DFT results

compound  space group  system  functional  result
Hf3N8Si3  No. 44  -  PBE  softest optical mode frequency at q = 0 (negative if unstable) -125.3 1/cm; orientationally averaged electronic relative permittivity εr,∞ 7.331; polarization-averaged long-wavelength refractive index 2.708
GeO3Zn2  No. 5  -  MACE-MPA-0 (machine-learned potential)  softest optical mode frequency at q = 0 (negative if unstable) 86.02 1/cm
TaP  I41md  +1.12% shear strain between [100] and [001]  PBE  softest optical mode frequency at q = 0 (negative if unstable) 139.3 1/cm
GeSi  No. 186  (11-20)-plane biaxial strain: -3%  Tersoff (force field)  softest optical mode frequency at q = 0 (negative if unstable) 69.85 1/cm
SeTe  No. 154  (0001)-plane biaxial strain: +0.8%  PBE+D3(BJ)  softest optical mode frequency at q = 0 (negative if unstable) 41.25 1/cm
Ge2Rh3Se2  No. 166  -  r²SCAN  softest optical mode frequency at q = 0 (negative if unstable) -83.01 1/cm
Mg5S3Se2  No. 160  -  PET-MAD-S 1.6 (machine-learned potential)  softest optical mode frequency at q = 0 (negative if unstable) 41.22 1/cm
CoMnP2V2  No. 160  -  MACE-MPA-0 (machine-learned potential)  softest optical mode frequency at q = 0 (negative if unstable) 99.70 1/cm
YPtBi  F-43m  -  PBEsol  softest optical mode frequency at q = 0 (negative if unstable) 116.5 1/cm
D022 Al3Nb  -  under uniaxial strain of +2.4% in the [001] direction  SevenNet-0 (machine-learned potential)  softest optical mode frequency at q = 0 (negative if unstable) 119.5 1/cm
MoSeTe  -  2D sheet, +1.5% in-plane biaxial strain  Stillinger-Weber (force field)  softest optical mode frequency at q = 0 (negative if unstable) 136.4 1/cm
Sn3CGe2  I-4m2  -  LDA  softest optical mode frequency at q = 0 (negative if unstable) 46.60 1/cm